Simulation summary

| compound | symmetry | system | method | calculated band gap Eg [eV] |
|---|---|---|---|---|
| SnTiBa2O6 | P4/mmm | +1.5% biaxial strain in the (001) plane, other dimensions held | HSE06 hybrid DFT | 3.17 |